Calculated properties

amorphous SiO2 with 4.1 OH per nm², reaction C2H5O* + H* → EtOH at a full inhibitor layer of ethanol (bound by EtOH + OH* → C2H5O* + H2O; 3.4 per nm²), 1.45 nm² cell; r2SCAN+rVV10 (remark: one patch of a glass that a learned potential made; the slab has a lower form); net Bader charge of the reacting Si atom at the TS: 3.32 e; net Bader charge of the reacting H atom at the TS: 0.67 e